r²SCAN run on AlBNP [P3m1], (11-20) surface, 6.3 Å film finished: surface energy per unit area = 1.39 J/m2
MACE-MPA-0 (machine-learned potential) run on (010)-oriented CdHgZnTe₃ surface [Imm2, No. 44], 11.4 Å thick finished: surface energy per unit area = 0.14 J/m2
WC run on (100)-oriented WMo₂ surface [Fmmm, No. 69], 4.7 Å thick (remark: doubtful: it includes the strain energy of another functional's geometry) finished: surface energy per unit area = 4.07 J/m2
MACE-MPA-0 (machine-learned potential) run on (101̄0)-oriented anti-CdI2-type Ag₂F surface, 12.7 Å thick finished: surface energy per unit area = 0.59 J/m2
PBE run on (112̄0)-oriented Sn₂CGe surface [R3m, No. 160], 3.9 Å thick (remark: doubtful: it includes the strain energy of another functional's geometry) finished: surface energy per unit area = 0.47 J/m2
PET-OMAD-S (machine-learned potential) run on (112̄0)-oriented B₂NP surface [P3m1, No. 156], 7.2 Å thick finished: surface energy per unit area = 0.30 J/m2
PBE run on (010)-oriented ZrTiSi₄ surface [Amm2, No. 38], 5.4 Å thick finished: surface energy per unit area = 1.99 J/m2
PET-OMat-S (machine-learned potential) run on (101̄1)-oriented 3R-CaSi₂ surface, 12.9 Å thick finished: surface energy per unit area = 0.91 J/m2
PET-OMAD-S (machine-learned potential) run on (110)-oriented rocksalt PbS surface, 6.3 Å thick finished: surface energy per unit area = 0.67 J/m2
PET-OMAD-S (machine-learned potential) run on (010)-oriented Ba₃Al₂Si₂ surface [Immm, No. 71], 12.8 Å thick finished: surface energy per unit area = 0.64 J/m2
MACE-MPA-0 (machine-learned potential) run on (112̄0)-oriented NaInS₂ surface [R3̄m, No. 166], 3.8 Å thick finished: surface energy per unit area = 0.28 J/m2
PBE run on (0001)-oriented hcp Au surface, 12.0 Å thick (remark: doubtful: the k-mesh, or the interpolation on it, may be too coarse) finished: surface energy per unit area = 0.66 J/m2; vs lab value: Au (Fm-3m): mean surface energy = 1.4 J/m² (solid-vapor)
revPBE run on WMoSi4 [C2/m], (100) surface, 11.7 Å film (remark: doubtful: it includes the strain energy of another functional's geometry) finished: surface energy per unit area = 2.44 J/m2
vdW-DF-cx run on (0001)-oriented hcp Cu surface, 8.4 Å thick (remark: doubtful: it includes the strain energy of another functional's geometry) finished: surface energy per unit area = 1.72 J/m2; vs lab value: Cu (Fm-3m): mean surface energy = 1.78 J/m²
r²SCAN run on (0001)-oriented ScCd₃ surface [P6₃/mmc, No. 194], 7.2 Å thick finished: surface energy per unit area = 0.89 J/m2
PBE run on (110)-oriented L10 CoPt surface, 5.6 Å thick (remark: doubtful: it includes the strain energy of another functional's geometry) finished: surface energy per unit area = 2.39 J/m2
r²SCAN run on (110)-oriented TaReS₂Te₂ surface [Imm2, No. 44], 5.1 Å thick (remark: doubtful: it includes the strain energy of another functional's geometry) finished: surface energy per unit area = 0.51 J/m2
MACE-MPA-0+D3(BJ) (machine-learned potential) run on (101̄0)-oriented 3R-LaCuO₂ surface, 7.8 Å thick finished: surface energy per unit area = 1.67 J/m2
MACE-MPA-0 (machine-learned potential) run on (100)-oriented Y₂Sc₃N₅ surface [C2/m, No. 12], 14.2 Å thick finished: surface energy per unit area = 2.49 J/m2
WC run on (0001)-oriented GaAlO₃ surface [R3̄, No. 148], 4.5 Å thick (remark: doubtful: it includes the strain energy of another functional's geometry) finished: surface energy per unit area = 1.43 J/m2
MACE-MPA-0 (machine-learned potential) run on (010)-oriented Ga₂AlAsSb₂ surface [Imm2, No. 44], 8.5 Å thick finished: surface energy per unit area = 0.46 J/m2
r²SCAN run on B2 YIr [Pm-3m], (110) surface, 4.8 Å film finished: surface energy per unit area = 1.40 J/m2
PET-OMAD-S (machine-learned potential) run on (001)-oriented δ-HfN surface, 11.2 Å thick finished: surface energy per unit area = 1.45 J/m2
PW91 run on (110)-oriented CdZnO₂ surface [P4/mmm, No. 123], 6.8 Å thick finished: surface energy per unit area = 0.61 J/m2